DFT results

ordered Hg₀.₂₅Zn₀.₇₅Sb₂ in P2₁, temperature: 600, bands: hse06, carriers: holes, doping: 19 by strained cells' levels (r2SCAN, without spin-orbit coupling) -> DP constant for holes 1.7 eV
Sn₂Os₂Ru₂TaY in P4̄m2 by r2SCAN -> magnetic moment per atom 0.0 μ_B/atom
Zn₂HgK₂SiTe₆ in C2/c by r2SCAN -> K_0 22 GPa
PtSiS in P2₁3, temperature: 300, mass of: Pt, mass: 58.7 by Boltzmann equation in r2SCAN+rVV10, with Pt's mass set to 58.7 -> Tr(κ_ph)/3 at T = 300 K from the phonon Boltzmann equation at the r2SCAN level, with one atomic species assigned a different mass 42.18 W/m-K, lattice thermal conductivity along the most conductive direction at 300 K (BTE, r2SCAN, atomic mass of one element changed) 42.18 W/m-K, minimum over directions of the lattice thermal conductivity κ_l at 300 K from r2SCAN Boltzmann transport with mass substitution on one element 42.18 W/m-K, κ_lat anisotropy ratio (max/min) at 300 K from the r2SCAN phonon BTE with mass substitution on a single element 1.00, κ_lat (avg., isotopically pure, 300 K, r2SCAN-BTE, mass of one element modified) 43.43 W/m-K, r²SCAN BTE mode-averaged phonon linewidth normalized by frequency at 300 K with mass substitution on one element 0.20 %
PtPS in Pbcn by r2SCAN -> computed band gap 1.9 eV
Nb₃TiN₄ in Pm3̄m by r2SCAN -> ρ 7.60 g/cm^3, E_hull (compound itself excluded from the hull) 174 meV/atom, density of states at the Fermi level 0.46 per eV per atom
Zn₃P₂O₈ in P2₁/c, temperature: 300 by Boltzmann equation in PET-MAD, on a structure that the potential relaxed and DFT didn't -> average κ_L at 300 K (MLIP, BTE) 1.33 W/m-K, κ_L along the highest-κ_L direction (BTE, MLIP, 300 K) 1.47 W/m-K, smallest eigenvalue of κ_lat (ML potential, phonon BTE, T = 300 K) 1.23 W/m-K, lattice thermal conductivity anisotropy ratio κ_max/κ_min at 300 K (BTE, machine-learned potential) 1.20, orientation-averaged phonon thermal conductivity at 300 K excluding phonon-isotope scattering (BTE with MLIP force constants) 1.33 W/m-K, average phonon linewidth-to-frequency ratio at 300 K from the Boltzmann transport equation with a machine-learned interatomic potential 4.53 %
CaGe(BO3)2 in R-3, (10-14) surface by r2SCAN -> ionization potential 6.9 eV
AlZrAs in P4/nmm by r2SCAN -> volume per atom 19 A^3/atom
Sn₂BaSb₂ in R3̄m by r2SCAN+rVV10 -> K_0 39 GPa
RuScNOF₆ in Ima2 by optB86b-vdW -> formation energy -2.4 eV atom⁻¹
In3S4 in Fd-3m, spin-orbit: if heavy by anisotropic Eliashberg theory in r2SCAN -> anisotropic Eliashberg Tc with the r2SCAN functional (incl. SOC correction, if any) 13.0 K
Ta4N5 in I4/m by anisotropic Eliashberg theory in PBEsol -> superconducting transition temperature from anisotropic Eliashberg theory 4.9 K
(311) LaTlTeSe surface in F4̄3m by r2SCAN+rVV10 -> γ_surf 0.5 J m-2
AgInSe₂O₈ in C2/m by strained cells' levels (r2SCAN, without spin-orbit coupling) -> DP constant for holes 4.4 eV
corundum-type Lu₂S₃ by r2SCAN -> ρ 6.21 g/cm^3, E_hull (compound itself excluded from the hull) 14 meV/atom, energy of cohesion 5.79 eV atom⁻¹; vs measured: density = 6.26 g/cm³ (corundum)
Li₇I₈ in C2 by G₀W₀@r2SCAN (with r2SCAN's spin-orbit coupling added) -> computed minimum direct band gap (G0W0+SOC) 4.10 eV, computed offset of the smallest direct gap above the band gap in G0W0 with SOC 0.25 eV
CsTaB2O6 in Pmn21, (010) surface by r2SCAN+rVV10 -> ionization potential 6.2 eV
Li6MgU2O7N2 in C2/m by r2SCAN -> formation energy -2.4 eV atom⁻¹
(001) ReSeS surface in C2/c by r2SCAN+rVV10 -> ionization potential 5.5 eV
Bi₂GeO₅ in Cmc2₁ by r2SCAN -> K_0 67 GPa
Ga₂MgN₂ in P3m1 by r2SCAN -> shear modulus 60 GPa, elastic modulus (E) 156 GPa
(311) Ni₂TaHf₃ surface in Fd3̄m, non-spin-polarized by r2SCAN -> γ_surf 2.3 J m-2
V₂Li₇O₆F₃ in C2/m by r2SCAN+U -> magnetic moment per atom 0.0 μ_B/atom
V₃Ta₃C in I4₁/amd by r2SCAN, at 300 K with vibrations -> equilibrium volume at 300 K (r2SCAN + phonons) 14.48 A^3/atom
V2MoTc in Fm-3m by r2SCAN -> ρ 8.82 g/cm^3, E_hull (compound itself excluded from the hull) 10 meV/atom, energy of cohesion 5.61 eV atom⁻¹, density of states at the Fermi level 0.53 per eV per atom
CdVO3 in P-1 by HSE06, on the structure from r2SCAN+U, of the electrons alone, at long wavelengths -> birefringence magnitude 0.238, refr. index 2.262
AlNaSi₇P₂ in R3m by HSE06 -> ρ 2.27 g/cm^3, E_hull (compound itself excluded from the hull) 76 meV/atom
(001) Ga₄In₆Sc₂Bi₄O₂₁ surface in Cm by r2SCAN -> γ_surf 0.5 J m-2
MoRe in Pm-3m by linear response in r2SCAN -> electron-phonon interaction constant λ 1.49
(010) Ga₄InMg₂ surface in Imm2 by r2SCAN -> γ_surf 0.7 J m-2
Sc₂O₃ in R3̄c, temperature: 300 by Boltzmann equation in the hybrid HSE06 -> Tr(κ_ph)/3 at 300 K at the HSE06 level 15.8 W/m-K, HSE06-BTE phonon thermal conductivity at 300 K, minimised over all directions 15.81 W/m-K, κ_L anisotropy (max/min) at 300 K from the HSE06 phonon BTE 1.00, phonon ⟨Γ/ω⟩ at 300 K (HSE06, BTE) 1.39 %, relative coherence contribution to the lattice thermal conductivity at 300 K (BTE, HSE06) 3.11 %; vs measured: Sc2O3 (bixbyite, Ia-3): thermal conductivity = 16.5 W/(m K) (303 K, undoped)